Simulation summary

HISS run on regular Si-Si bond with added F near the interface of nitrided SiO2 on Si(001), 1.2 Å into the Si from interface 1 (remark: one site in one model; a metastable level in HSE06; the defect moves or rebonds away from this site; the same calculation in HSE06 missed its lab check) finished: (+1/0) charge transition level above the Si VBM = 1.07 eV, (0/-1) charge transition level above the Si VBM = 1.24 eV